Task: estimate the LAK on r2SCAN geometries result for a Ga atom (bonded to 5 O; to 4 O without the defect; 2.48 Å from the defect) at interstitial H (charge -1; as a hydroxyl; nearest metals Zn at 2.3 Å, Ga at 2.5 Å, Zn at 2.8 Å, Ga at 2.9 Å and Ga at 3.2 Å) in amorphous-phase InGaZnO₄ (remark: such values missed their lab check; a learned potential made the glass; it may ionize in a larger cell; metals trap two of the electrons, and in HSE06 such forms are almost never as stable as charge +1; includes a lasting rearrangement of the glass).
Answer: ⁷¹Ga quadrupolar coupling constant C_Q 30.0 MHz